Calculated properties

r²SCAN+rVV10 gives the reaction O-H* + SiH2(NHtBu)2 → O-SiH2(NHtBu)* + tBuNH2 (first ligand exchange) on hydroxylated m-HfO₂(-111) surface with 2.3 nm⁻² terminal and 2.3 nm⁻² bridging OH (computational cell spanning 1.31 nm^2) (remark: not checked against measurements) a ΔE from infinitely separated reactants to infinitely separated products of -0.46 eV, an energy of the separated products relative to the separated reactants for the best site identified of -1.76 eV, an energy change on going from infinitely separated reactants to surface-bound products, before any desorb of -1.08 eV and an energy cost of releasing the product molecule from the surface into the gas phase of 0.62 eV. PBEsol on r²SCAN geometries gives dissolved Ta in PtAl2 (space group Fm-3m) (rich limits set by the pure elements or spontaneous vacancies, ignoring other compounds) (remark: the same calculation in r2SCAN missed its lab check) an equilibrium activation energy for diffusion by the Al vacancy mechanism, relative to its most stable site (Pt-rich limit) of 2.43 eV and an equilibrium activation energy for diffusion by the Al vacancy mechanism, relative to its most stable site (Al-rich limit) of 3.73 eV. DFT-LDA predicts that perovskite KTaO3 ((111) film at 0% biaxial strain, space group Pm-3m, pseudocubic axes a ≤ b ≤ c) (remark: the same calculation in r2SCAN+rVV10 missed its lab check; r2SCAN+rVV10 missed a lab check of how strain shifts anatase's soft mode; the soft mode is very sensitive to the pseudopotentials) has a soft-mode frequency (E ∥ a) of 103 1/cm, a soft-mode frequency along the b axis of 103 1/cm, a soft-mode wavenumber along c of 103 1/cm, a proportion of the ionic dielectric response along a arising from the soft phonon of 0.94, a relative contribution of the soft mode to the lattice dielectric constant along b of 0.94 and a c-axis soft-mode contribution normalized to the c-axis ionic dielectric constant of 0.94. r²SCAN on r²SCAN+rVV10 geometries predicts that a Ta atom (bonded to 5 Cl, and to N of the surface) of intact adsorbed TaCl5 on Si(100)-(2×1), with one NH2 and one H on each dimer, and every NH2 on the same side of the row (coverage 0.85 per nm²) has a net Bader charge of the tantalum atom in the ground state of 2.56 e. r²SCAN on HSE06 geometries predicts that Ga on Mg's site next to Ti on Mg's site in MgO (space group Fm-3m) (charge 0, spin 1/2, about C2v symmetry, nucleus: Ti with 6 O at 2.05 to 2.34 Å, part of the defect and with the most spin) (remark: transition-metal guests' couplings missed their lab check; this charge is never the stable one; much of the isotropic part may be the PAW potential's error; the orbital term is left out, and may be large; in a test radical the isotropic part was over 25% off the all-electron value) has a ⁴⁷Ti isotropic hyperfine coupling constant of 9.16 MHz. r²SCAN+rVV10//rev-vdW-DF2 predicts that Al(CH3)3 adsorbed on Al-terminated γ-TiAl(110) precovered with 6.6 I per nm² (1.37 nm² cell) (remark: the same calculation in rev-vdW-DF2 missed its lab check on clean surfaces; the surface itself rearranges; may include a further rebuilding of the surface; the slab's lower magnetic state isn't used) has a ΔE_ads (negative for stable adsorption) of -0.56 eV. RPBE ΔSCF on r²SCAN+rVV10 geometries predicts that a Si atom (bonded to H and 2 N, and to 2 Ru of the surface) of intact adsorbed SiH2(NEt2)2 on Ru(0001), with a quarter layer of O in hcp hollows (2×2) (coverage 0.57 per nm²) (remark: its lab check passed, but had no case like this; partly dissociated, with a bond stretched by over 18%; at best metastable, as a reacted form is lower; a bond of the surface opens) has a Si 2p3/2 BE (vs. E_F, one-point calibration to experiment) of 100.60 eV. HSE06 hybrid DFT predicts that yttrium at the zirconium position complexed with aluminum at the silicon position in zircon-type O₄SiZr (charge -1, spin 1/2, about Cs symmetry, nucleus: Al with 4 O at 1.70 to 1.80 Å, part of the defect, 1.8 Å from the atom with the most spin) (remark: the sign means little, as η is near 1) has an aluminum-27 nuclear quadrupole coupling eQV_zz/h of -13.3 MHz and an EFG asymmetry (V_xx − V_yy)/V_zz of 0.91. binary-encounter-Bethe (BEB) theory on G0W0 levels//ωB97X-D3(BJ) predicts that gaseous CoF (name: cobalt monofluoride) (remark: not checked against measurements; a ground state's spin is unsure; spin-contaminated) has a total electron-impact ionization cross section at 10 eV of 0.116 Å², a total electron-impact ionization cross section at 12 eV of 0.347 Å², a total electron-impact ionization cross section at 15 eV of 0.940 Å², a total electron-impact ionization cross section at 20 eV of 1.99 Å², a total electron-impact ionization cross section at 30 eV of 3.40 Å² and a total electron-impact ionization cross section at 50 eV of 4.80 Å². r²SCAN ΔSCF on r²SCAN+rVV10 geometries gives a Pt atom (in C8H13Pt; bonded to 7 C) of the adsorbed product of the step Pt(MeCp)Me3 → Pt(MeCp)Me2* + Me* on pristine Rh(111) (areal coverage of 1.01 per square nanometer) (remark: not checked against measurements; the product may have lower forms; about the mean of a spin-split line; less sure for a transition metal in a compound) an initial-state part of the Pt 4f7/2 shift (relative to Pt bonded to 8 C in gaseous Pt(MeCp)Me3, after adding the adsorbate-free surface's work function) of 1.01 eV. LAK on r²SCAN geometries gives a Zn atom (bonded to 4 O; 3.87 Å from the defect) at an O vacancy holding two H (charge 0; as two H on metals; the missing O was bonded to 4 Zn; nearest metals Zn at 1.9 Å, Zn at 1.9 Å, Zn at 2.3 Å, Zn at 2.4 Å and Zn at 3.1 Å) in amorphous In-Zn-O with In:Zn = 1:5 (remark: such values missed their lab check; a learned potential made the glass) a ⁶⁷Zn quadrupolar coupling constant C_Q of 38.2 MHz. r²SCAN-D4/SMD//B3LYP-D4 with no outer waters and a literature proton hydration energy gives the aqueous equilibrium [Ta(C3H2O4)(C3H3O4)(OH)2(H2O)] ⇌ [Ta(C3H2O4)(C3H3O4)(OH)3]⁻ + H⁺ (ligand, in any protonation state: malonate) (remark: the same calculation in ωB97M-V/SMD missed its lab check; the method's mean absolute error on like measurements is 4.0 log units) an acid dissociation constant (pKa) at 25 °C of -5.1. r²SCAN with half a core hole gives an O atom (of a hydroxyl; neighbours Ga at 1.83 Å (which has 4 O), Ga at 2.06 Å (5 O); H at 0.973 Å; 0.97 Å from the defect) at interstitial H (charge +1; as a hydroxyl; nearest metals Ga at 2.4 Å, Zn at 2.6 Å, Ga at 2.6 Å, Zn at 3.1 Å and Ga at 3.1 Å) in amorphous Ga-Zn oxide (Ga:Zn = 5:1) (remark: such values missed their lab check; a learned potential made the glass; includes a lasting rearrangement of the glass) a ΔE_onset (O K-edge XAS, relative to the same atom without the defect) of 1.67 eV and a shift in the center of gravity of the O K-edge absorption relative to the same atom without the defect of 1.44 eV. harmonic transition-state theory on RPBE//rev-vdW-DF2 gives NiCl₂* → NiCl* + Cl* on the Ni-terminated δ-Ni₂Si(100) surface (b < a < c setting) with 11.5 H/nm² preadsorbed (periodic surface cell of 1.05 square nanometres) a log10(k_1/s⁻¹), forward step, T = 200 °C of 9.6, a log10(k_1/s⁻¹), forward step, T = 300 °C of 10.2, a log10(k_1/s⁻¹), forward step, T = 400 °C of 10.6 and a log10 γ (reaction probability per gas-phase collision with the surface, no blocking by the layer, 300 °C) of 0.0. LC-ωPBE-D3(BJ)/SMD//B3LYP-D4 predicts that the breaking of the In-N bond in a cluster model of InN, In(OH)₂(H₂O)-NH₂, on reaction with OH⁻ in the aqueous phase (3 extra explicit H2O, [etchant] = 1 M, hydrolysis pathway) (remark: this method missed its lab check; includes the metal's uptake of water; the metal may hold too few waters) has a Gibbs free energy of the product complex relative to the separated reactants at 25 °C of 11.4 kJ mol⁻¹. HSE06 hybrid DFT gives a nitrogen interstitial defect in monoclinic O₂Zr (M_tot = 0 μ_B at q = +1, M_tot = 1 μ_B at q = 0, metastable state at q = +1) (remark: a lower electronic state was found; one charge is never the lowest (negative U); such values missed their lab check) an E(q = +1, R_eq of q = 0) − E(q = +1, R_eq of q = +1) of 2.08 eV. r²SCAN+rVV10 gives polar o-Hf₀.₅Zr₀.₅O₂ co-doped on the cation sublattice with Al (9.38%) and V (9.38%) (no applied stress, one SQS realization with cell contents Hf₁₃Zr₁₃Al₃V₃O₆₄) an average transverse effective charge Z*_T of Al of 3.38 e, an average transverse effective charge Z*_T of Hf of 5.32 e, an average transverse effective charge Z*_T of Zr of 5.36 e, an average transverse effective charge Z*_T of V of 5.50 e and an average transverse effective charge Z*_T of O of -2.58 e. LDA on r²SCAN+rVV10 geometries predicts that a short-circuited TiN(111)/Hf₀.₅Zr₀.₅O₂(001)/TiN(111) capacitor with a polar Pca2_1 film and N-terminated electrodes (8 cation planes thick, ordered alloy, rock-salt TiN strained to fit the film, abrupt single-domain model, polarization counted from cubic fluorite, with 1 O removed for each outermost cation at its top interface, at the bottom electrode) (remark: the same calculation in r2SCAN+rVV10 missed its lab check; an electrode reconstructed; includes any change in the interface's bonding) has a Φ_n(P away from electrode) − Φ_n(P toward electrode) of -2.73 eV. PBEsol ΔSCF on r²SCAN+rVV10 geometries predicts that a surface O atom (bonded to 2 Al, and to Zr of the adsorbate; 0.2 Å above the adsorbate-free surface's top heavy atom; one of 2 alike) beside intact adsorbed ZrCl4 on Al₂O₃ (amorphous, bare surface) (areal coverage of 0.90 per square nanometer) (remark: its lab check passed, but had no case like this; one small patch, and a learned potential made the glass; at best metastable, as a reacted form is lower) has a binding energy E_b of the oxygen 1s level with respect to the vacuum level of the surface without adsorbates (calibrated to one measured line) of 536.75 eV and an O 1s binding energy shift relative to the substrate peak of -0.14 eV. LAK on r²SCAN geometries gives an O atom (of a hydroxyl; neighbours Ga at 1.96 Å (which has 5 O), In at 2.23 Å (6 O); H at 0.971 Å; 0.97 Å from the defect) at interstitial H (charge +1; as a hydroxyl; nearest metals Ga at 2.5 Å, Ga at 2.7 Å, Ga at 2.7 Å, In at 2.7 Å and Ga at 3.3 Å) in amorphous In-Ga-O with In:Ga = 1:2 (remark: such values missed their lab check; a learned potential made the glass; the sign means little, as η is near 1) a ¹⁷O QCC (C_Q) of -7.15 MHz and an electric-field-gradient (EFG) asymmetry η of 0.86. ωB97X-D3(BJ) gives the gas-phase protolysis MoCl2I2 + HI → MoClI3 + HCl a ΔS_r(T = 298 K, P = 1 bar) of -9.6 J/(mol K) and a change in zero-point energy on reaction of 2.2 kJ mol⁻¹. r2SCAN meta-GGA gives an In atom (bonded to 5 O; 3.87 Å from the defect) at interstitial H (charge -1; as H on metal; nearest metals Zn at 1.7 Å, In at 1.9 Å, Zn at 2.5 Å, Ga at 2.9 Å and In at 3.2 Å) in amorphous In-Ga-Zn oxide (In:Ga:Zn = 5:1:3) (remark: not checked against measurements; a learned potential made the glass; usually not the lowest form at this charge; without the cell's charged background, about 0.2 eV higher per unit of positive charge; with the core hole its sign may differ) an initial-state ΔBE(In 1s) vs. the In mean in the defect-free film of 0.21 eV and an initial-state In 1s core-level binding energy shift relative to the same atom in the defect-free structure of -0.12 eV. transition-state theory with Eckart tunneling on PBE0-D3(BJ)//ωB97X-D3(BJ) predicts that the gas-phase oxidative addition Ru(cod)(CO)2 + CH4 → RuH(CH3)(cod)(CO)2 (cod: 1,5-cyclooctadiene) (remark: the same calculation in ωB97M-V missed its lab check on rates; may be far slower at low pressure) has a log₁₀ of the second-order rate constant (cm³ molecule⁻¹ s⁻¹) in the infinite-pressure limit at 100 °C of -22.5, a log₁₀ of the second-order rate constant (cm³ molecule⁻¹ s⁻¹) in the infinite-pressure limit at 200 °C of -20.6, a log₁₀ of the second-order rate constant (cm³ molecule⁻¹ s⁻¹) in the infinite-pressure limit at 300 °C of -19.4 and a log₁₀ of the second-order rate constant (cm³ molecule⁻¹ s⁻¹) in the infinite-pressure limit at 400 °C of -18.4. harmonic transition-state theory on optB88-vdW//rev-vdW-DF2 gives the reaction AlCl2I* → AlClI* + Cl* on Al-terminated NiAl(100) (remark: the same calculation in rev-vdW-DF2 missed its lab check on barriers) a log10(k_1/s⁻¹), forward step, T = 200 °C of 10.2, a log10(k_1/s⁻¹), forward step, T = 300 °C of 10.7, a log10(k_1/s⁻¹), forward step, T = 400 °C of 11.1, a log10 of the reverse rate coefficient in s⁻¹ per surface site at 300 °C, for unit coverages of the reacting species of 10.1 and a log10 of the reaction probability per incident gas molecule at 300 °C of 0.0. RPBE on r²SCAN geometries gives Ca migration by the vacancy mechanism in OsAl (space group Pm-3m) (on Os's site, paired with a vacancy of Os, rich limits set by the pure elements or spontaneous vacancies, ignoring other compounds) (remark: the same calculation in r2SCAN missed its lab check; an upper bound; diffusion in real samples may be far faster) an E_a for diffusion, equilibrium c_v, Os-rich of 3.58 eV and an E_a for diffusion, equilibrium c_v, Al-rich of 2.86 eV. G0W0@ωB97X-D3(BJ)//ωB97X-D3(BJ) predicts that gaseous Te(OH)(OiPr) (name: hydroxo(isopropoxo)tellurium) has a binding energy of occupied level 1, counted from the highest, with levels of like energy grouped of 8.2 eV. HSE06+D3(BJ) predicts that a V_S carrying 2 extra F atoms near the amorphous HfO₂/single-layer WS₂ interface (d = 1.5 Å from interface 1 into ML WS₂) (remark: one site in one model; includes a wider rearrangement of the stack; this method missed its lab check) has an ε(0/-1) − E_VBM (monolayer WS₂) of 1.37 eV and an ε(-1/-2) − E_VBM (monolayer WS₂) of 1.95 eV. LAK on r²SCAN geometries gives an O atom (bonded to 2 In and 1 Ga; 3.58 Å from the defect) at an O vacancy (charge +2; the missing O was bonded to 2 In and 1 Ga; nearest metals Ga at 2.0 Å, In at 2.3 Å, In at 2.6 Å, Ga at 2.9 Å and Ga at 3.7 Å) in amorphous In-Ga-O with In:Ga = 2:1 (remark: such values missed their lab check; a learned potential made the glass) a ¹⁷O QCC (C_Q) of 3.65 MHz. G0W0@ωB97X-D3(BJ)//ωB97X-D3(BJ) predicts that gaseous RuMeCl (name: chloro(methyl)ruthenium) (remark: not checked against measurements; a ground state's spin is unsure) has a binding energy of occupied level 1, counted from the highest, with levels of like energy grouped of 9.1 eV, a binding energy of occupied level 2, counted from the highest, with levels of like energy grouped of 9.5 eV, a binding energy of occupied level 3, counted from the highest, with levels of like energy grouped of 10.1 eV, a binding energy of occupied level 4, counted from the highest, with levels of like energy grouped of 10.4 eV, a binding energy of occupied level 5, counted from the highest, with levels of like energy grouped of 10.9 eV and a binding energy of occupied level 6, counted from the highest, with levels of like energy grouped of 11.2 eV. GGA-PBEsol predicts that the band of the C-C stretch of CH bonded to two C and Ru (mixed with the bend of CH bonded to two C and Ru; 3 modes per cell) at the reacting site before the step O-H* + O-Ru(EtCp)* → (O)2Ru* + EtCpH (earlier: Ru(EtCp)(dmpd) binds at O-H and loses dmpd as Hdmpd; dmpd = 2,4-dimethylpentadienyl) on amorphous SiO₂ surface model (OH coverage = 4.1 nm⁻²) (slab model with a cell area of 1.5 nm²) (remark: not checked against measurements; one small patch, and a learned potential made the glass; rough, from few k-points) has an absolute IR intensity A per cell (E ∥ surface, both directions summed) of 7.7 km/mol. HSE06 on r²SCAN geometries predicts that an O atom (bonded to 2 In and 1 Ga at 1.93 to 2.13 Å) in amorphous In-Ga oxide (In:Ga = 1:5) (defect-free, quenched sample 7) (remark: such values missed their lab check; a learned potential made the glass; the sign means little, as η is near 1) has a ¹⁷O QCC (C_Q) of -5.42 MHz. ωB97M-V/SMD//B3LYP-D4 with no outer waters predicts that the aqueous conversion of [Ce(C6H4NO2)(H2O)7]²⁺ (capped square antiprismatic, doublet, ligand bound by 1 carboxyl O and 1 ring N) to [Ce(C6H4NO2)(H2O)8]²⁺ (capped square antiprismatic, doublet, ligand bound by 1 carboxyl O) (balanced by liquid water; ligand, in any protonation state: picolinate) (remark: not checked against measurements) has a ΔG°(25 °C) of 12.4 kJ mol⁻¹.